{"formula": "monoclinic gallia", "case": "complex formed by a Zn atom occupying a Ga lattice site and a C atom occupying an O lattice site, charge 0, at a 3-fold site of O and a 4-fold site of Ga, C1 symmetry, local vibrational mode: the only one, mainly a stretch of O-C", "xc": "r2SCAN", "remark": "its lab check passed, but had no case like this; may lie within the host's longitudinal optical band", "Δω_harm (¹⁶O → ¹⁸O at an O site 1.48 Å from the defect C) [cm⁻¹]": -12.6}
{"formula": "alpha-aluminium oxide", "sg": "#167", "case": "complex formed by a native O interstitial and a Si atom occupying an Al lattice site, charge +1, C1 symmetry, local vibrational mode: the 2nd highest of 2, shared by the defect's O and Si", "xc": "r2SCAN", "remark": "its lab check passed, but had no case like this", "harmonic vibrational frequency shift on substituting ³⁰Si for the defect's ²⁸Si [cm⁻¹]": -11.2, "Δω_harm (¹⁶O → ¹⁸O at the defect O) [cm⁻¹]": -7.7}
{"formula": "gallium monoarsenide", "case": "complex formed by a Si atom occupying a Ga lattice site and a N atom occupying an As lattice site, charge -1, Cs symmetry, local vibrational mode: the 4th highest of 5", "xc": "r2SCAN", "isotopic shift in harmonic frequency on replacing the defect's ¹⁴N with ¹⁵N [cm⁻¹]": -0.5, "harmonic vibrational frequency shift on substituting ³⁰Si for the defect's ²⁸Si [cm⁻¹]": -7.2}
{"formula": "hexagonal La2O3", "sg": "P-3m1", "case": "N on O's site next to Si on La's site, charge 0, at a 4-fold site of O, C1 but nearly Cs symmetry, local vibrational mode: the 3rd highest of 5", "xc": "r2SCAN", "remark": "its lab check passed, but had no case like this", "harmonic vibrational frequency shift on substituting ³⁰Si for the defect's ²⁸Si [cm⁻¹]": -2.6, "isotopic shift in harmonic frequency on replacing the defect's ¹⁴N with ¹⁵N [cm⁻¹]": -2.3}
{"formula": "zinc monoxide", "case": "complex formed by a vacant Zn site and a N atom occupying an O lattice site, charge +1, C1 symmetry, local vibrational mode: the highest of 3, mainly a stretch of O-N", "xc": "r2SCAN", "remark": "its lab check passed, but had no case like this; the defect's name may not fit its relaxed structure", "isotopic shift in harmonic frequency on replacing the defect's ¹⁴N with ¹⁵N [cm⁻¹]": -25.8, "Δω_harm (¹⁶O → ¹⁸O at an O site 1.24 Å from the defect N) [cm⁻¹]": -39.8}
{"formula": "gallium mononitride", "case": "Li atom occupying a Ga lattice site, charge -2, C3v symmetry, local vibrational mode: the 7th highest of 7, in a phonon gap", "xc": "r2SCAN", "remark": "its lab check passed, but had no case like this", "harmonic isotope shift for ⁷Li → ⁶Li substitution at the defect Li site [cm⁻¹]": 9.6, "ν_harm(¹⁵N) − ν_harm(¹⁴N) for substitution of one N at a distance of 2.03 Å from the defect Li [cm⁻¹]": -3.1}
{"formula": "4H-carborundum", "sg": "#186", "case": "complex formed by F in an interstitial position and an O atom occupying a C lattice site, 4H polytype, charge 0, Cs symmetry, local vibrational mode: the only one, an asymmetric Si-O-Si stretch", "xc": "r2SCAN", "remark": "may depend on the cell's size and k-points", "Δω_harm (¹⁶O → ¹⁸O at the defect O) [cm⁻¹]": -43.4}
{"formula": "rhombohedral LaAlO3", "sg": "R-3c", "case": "N on O's site next to Sr on La's site, charge +2, C1 symmetry, local vibrational mode: the highest of 3 found about its light atoms", "xc": "r2SCAN", "remark": "its lab check passed, but had no case like this", "isotopic shift in harmonic frequency on replacing the defect's ¹⁴N with ¹⁵N [cm⁻¹]": -10.6}
{"formula": "beta-trisilicon tetranitride", "case": "complex formed by a P atom occupying a Si lattice site and a B atom occupying a Si lattice site, charge +1, C1 symmetry, local vibrational mode: the 2nd highest of 2 found about its light atoms, in a phonon gap", "xc": "r2SCAN", "remark": "its lab check passed, but had no case like this; the defect has a further local mode, which wasn't calculated; may lie within the host's longitudinal optical band", "Δω_harm (¹¹B→¹⁰B at defect B) [cm⁻¹]": 2.7, "ν_harm(¹⁵N) − ν_harm(¹⁴N) for substitution of one N at a distance of 1.65 Å from the defect P [cm⁻¹]": -7.1}
{"formula": "magnesium monoxide", "case": "complex formed by a Ti atom occupying a Mg lattice site and a B atom occupying a Mg lattice site, charge +1, C1 symmetry, local vibrational mode: the highest of 4, mainly a stretch of O-B", "xc": "r2SCAN", "remark": "its lab check passed, but had no case like this", "Δω_harm (¹¹B→¹⁰B at defect B) [cm⁻¹]": 42.9, "Δω_harm (¹⁶O → ¹⁸O at an O site 1.39 Å from the defect B) [cm⁻¹]": -11.0}
{"formula": "monoclinic ZrO2", "sg": "P21/c", "case": "Si on Zr's site next to Y on Zr's site, charge -1, C1 symmetry, local vibrational mode: the 2nd highest of 3", "xc": "r2SCAN", "remark": "its lab check passed, but had no case like this", "harmonic vibrational frequency shift on substituting ³⁰Si for the defect's ²⁸Si [cm⁻¹]": -7.9, "Δω_harm (¹⁶O → ¹⁸O at an O site 1.64 Å from the defect Si) [cm⁻¹]": -25.3}
{"formula": "aluminium nitride", "case": "complex formed by a native N interstitial and a B atom occupying an Al lattice site, charge +3, Cs symmetry, local vibrational mode: the 4th highest of 5", "xc": "r2SCAN", "remark": "the structure may be metastable in r2SCAN", "isotopic shift in harmonic frequency on replacing the defect's ¹⁴N with ¹⁵N [cm⁻¹]": -3.7, "Δω_harm (¹¹B→¹⁰B at defect B) [cm⁻¹]": 17.6}
{"formula": "2H-tungsten(IV) selenide", "case": "complex formed by a vacant W site and an O atom occupying a Se lattice site, 2H polytype, at the measured lattice, charge -2, C1 but nearly Cs symmetry, local vibrational mode: the highest of 3", "xc": "r2SCAN", "remark": "the ground state's spin is unsure", "Δω_harm (¹⁶O → ¹⁸O at the defect O) [cm⁻¹]": -32.2}
{"formula": "cubic yttrium(III) oxide", "case": "complex formed by a Si atom occupying an Y lattice site and a F atom occupying an O lattice site, charge -2, C1 symmetry, local vibrational mode: the highest of 2 found about its light atoms, mainly a stretch of O-Si", "xc": "r2SCAN", "remark": "its lab check passed, but had no case like this; the structure may be metastable in r2SCAN", "harmonic vibrational frequency shift on substituting ³⁰Si for the defect's ²⁸Si [cm⁻¹]": -3.8}
{"formula": "2H-WS2", "sg": "P63/mmc", "case": "N on S's site next to a vacancy of S, 2H polytype, at the measured lattice, charge -1, C1 symmetry, local vibrational mode: the 3rd highest of 4", "xc": "r2SCAN", "isotopic shift in harmonic frequency on replacing the defect's ¹⁴N with ¹⁵N [cm⁻¹]": -17.5}
{"formula": "polar orthorhombic hafnium dioxide", "sg": "#29", "case": "complex formed by a N atom occupying an O lattice site and a C atom occupying an O lattice site, charge 0, at a 4-fold site of O, C1 symmetry, local vibrational mode: the only one, mainly a stretch of N-C", "xc": "r2SCAN", "remark": "its lab check passed, but had no case like this", "isotopic shift in harmonic frequency on replacing the defect's ¹⁴N with ¹⁵N [cm⁻¹]": -13.7, "harmonic isotope shift ν(¹³C) − ν(¹²C) for substitution of the defect C atom [cm⁻¹]": -21.5}
{"formula": "CuAu-I ordered InGaAs2", "case": "complex formed by H in an interstitial position and a Si atom occupying an In lattice site, In and Ga in alternate (001) planes (the real alloy is mostly random), charge 0, Cs symmetry, local vibrational mode: the highest of 5, mainly a stretch of Si-H", "xc": "r2SCAN", "change in harmonic wavenumber upon deuteration at the defect's H site [cm⁻¹]": -546.0, "harmonic frequency ratio r = ω(H)/ω(D) for deuterium substitution of the defect's hydrogen": 1.394, "harmonic vibrational frequency shift on substituting ³⁰Si for the defect's ²⁸Si [cm⁻¹]": -1.9}
{"formula": "gallium monophosphide", "case": "complex formed by an O atom occupying a P lattice site and a N atom occupying a P lattice site, charge -1, C1 symmetry, local vibrational mode: the 3rd highest of 5", "xc": "r2SCAN", "remark": "the cell may be too small", "isotopic shift in harmonic frequency on replacing the defect's ¹⁴N with ¹⁵N [cm⁻¹]": -14.9}
{"formula": "zinc-blende AlAs", "sg": "F-43m", "case": "C on As's site, charge -1, Td symmetry, local vibrational mode: the 4th highest of 4, mostly of atoms other than the defect's C, 3-fold degenerate, in a phonon gap", "xc": "r2SCAN", "remark": "its lab check passed, but had no case like this", "harmonic isotope shift ν(¹³C) − ν(¹²C) for substitution of the defect C atom [cm⁻¹]": -1.0}
{"formula": "cubic BAs", "sg": "F-43m", "case": "C on As's site next to interstitial H, charge 0, C3v symmetry, local vibrational mode: the 4th highest of 9", "xc": "r2SCAN", "harmonic isotope shift ν(¹³C) − ν(¹²C) for substitution of the defect C atom [cm⁻¹]": -14.4}
{"formula": "c-boron nitride", "case": "native N interstitial, charge +1, D2d symmetry, local vibrational mode: the only one, mainly a stretch of N-N", "xc": "r2SCAN", "isotopic shift in harmonic frequency on replacing the defect's ¹⁴N with ¹⁵N [cm⁻¹]": -27.8, "¹⁴N → ¹⁵N isotope shift of the harmonic frequency for an N atom 1.24 Å from the defect N atom [cm⁻¹]": -27.7}
{"formula": "hafnium zirconate", "sg": "#7", "case": "complex formed by a native O interstitial and a Si atom occupying a Hf lattice site, polar orthorhombic phase, Hf and Zr in alternate (001) planes, charge -2, at a 3-fold site of O, C1 symmetry, local vibrational mode: the 3rd highest of 3 found about its light atoms, mostly of atoms other than the defect's O and Si", "xc": "r2SCAN", "remark": "its lab check passed, but had no case like this; may lie within the host's longitudinal optical band", "harmonic vibrational frequency shift on substituting ³⁰Si for the defect's ²⁸Si [cm⁻¹]": -1.1, "harmonic ¹⁶O → ¹⁸O isotope shift for an O atom 2.44 Å from the defect O atom [cm⁻¹]": -13.3}
{"formula": "zircon-type hafnium(IV) silicate", "case": "complex formed by a Si-on-Hf antisite and a Si-on-Hf antisite, charge +3, C1 symmetry, local vibrational mode: the 4th highest of 4 found about its light atoms, in a phonon gap", "xc": "r2SCAN", "remark": "its lab check passed, but had no case like this; further local modes may be missing; may lie within the host's longitudinal optical band", "isotopic shift of the harmonic frequency on replacing both ²⁸Si atoms of the defect with ³⁰Si [cm⁻¹]": -5.3}
{"formula": "C", "sg": "Fd-3m", "case": "Ge on C's site next to interstitial C, charge -1, Cs symmetry, local vibrational mode: the 5th highest of 5 found about its light atoms, mostly of atoms other than the defect's C", "xc": "r2SCAN", "remark": "the defect has a further local mode, which wasn't calculated", "harmonic isotope shift ν(¹³C) − ν(¹²C) for substitution of the defect C atom [cm⁻¹]": -2.0}
{"formula": "bixbyite indium sesquioxide", "case": "complex formed by a Ti atom occupying an In lattice site and a Si atom occupying an In lattice site, charge +2, C1 symmetry, local vibrational mode: the highest of 5 found about its light atoms, mainly a stretch of O-Si", "xc": "r2SCAN", "remark": "its lab check passed, but had no case like this", "harmonic vibrational frequency shift on substituting ³⁰Si for the defect's ²⁸Si [cm⁻¹]": -7.1, "Δω_harm (¹⁶O → ¹⁸O at an O site 1.68 Å from the defect Si) [cm⁻¹]": -25.1}
{"formula": "indium monophosphide", "case": "complex formed by a P-on-In antisite and a Mg atom occupying an In lattice site, charge +1, Cs symmetry, local vibrational mode: the 11th highest of 12 found about its light atoms, in a phonon gap", "xc": "r2SCAN", "remark": "its lab check passed, but had no case like this; further local modes may be missing", "harmonic wavenumber shift Δν̃ of the ²⁶Mg-labelled defect relative to the ²⁴Mg defect [cm⁻¹]": -0.2}
{"formula": "2H-molybdenum(IV) sulfide", "case": "complex formed by H in an interstitial position and a vacant Mo site, 2H polytype, at the measured lattice, charge -3, Cs symmetry, local vibrational mode: the highest of 3, mainly a stretch of S-H", "xc": "r2SCAN", "remark": "the structure may be metastable in r2SCAN", "change in harmonic wavenumber upon deuteration at the defect's H site [cm⁻¹]": -722.6, "harmonic frequency ratio r = ω(H)/ω(D) for deuterium substitution of the defect's hydrogen": 1.394, "harmonic isotope shift for ³²S → ³⁴S at an S atom 1.35 Å from the defect's H [cm⁻¹]": -2.2}